Computed values

With r2SCAN+rVV10, we obtain for orthorhombic TeF₆ (No. 62) a me* (DOS) of 1.1 m₀, a conduction band effective density of states Nc at 300 K of 2.9e+19 per cm³, an energy distance from the lowest conduction band to the next of 0.50 eV, a mh* of 13 m₀, a density-of-states mass md* for holes of 13 m₀ and a Nv at 300 K of 1.2e+21 per cm³.
With r2SCAN+rVV10, we obtain for trigonal Ta₃SI₇ (No. 156) a me* (DOS) of 1.2 m₀, a conduction band effective density of states Nc at 300 K of 3.3e+19 per cm³, an energy distance from the lowest conduction band to the next of 1.13 eV, a mh* of 4.9 m₀, a density-of-states mass md* for holes of 12 m₀ and a Nv at 300 K of 1e+21 per cm³.